DFT results

- intermetallic La2AgGa10 (I4/mmm, no. 139): r2SCAN meta-GGA average QTAIM charge of La 1.49 e, average QTAIM charge of Ag -0.59 e, average QTAIM charge of Ga -0.24 e
- zirconium gold carbide Zr2AuC (Cmcm, no. 63): r2SCAN meta-GGA G 58.4 GPa, elastic modulus (E) 157 GPa, Poisson's ratio 0.34, density 9.76 g cm⁻³, bulk modulus 165 GPa, A_U 2.8
- Y5PdAl4 (P4/mmm): r2SCAN meta-GGA C11 98.0 GPa, C12 58.6 GPa, C13 59.0 GPa, C33 89.3 GPa, C44 52.6 GPa, C66 63.8 GPa
- pyrochlore Sm2Ti2O7: r2SCAN meta-GGA electron density-of-states effective mass 1.7 mₑ, 300 K effective density of conduction-band states N_C 5.7e+19 cm⁻³, energy separation to the next conduction band 0.00 eV, hole effective mass m_h* 1.4 mₑ, m_h* (DOS) 5.8 mₑ, effective density of states for holes at T = 300 K 3.5e+20 cm⁻³